GaCr3TiSe8 (space group R3m)
functional: r2SCAN
net magnetic moment: 0.0 μB per atom

LaCo3O6 (space group C2/m)
functional: r2SCAN+U
net magnetic moment: 0.0 μB per atom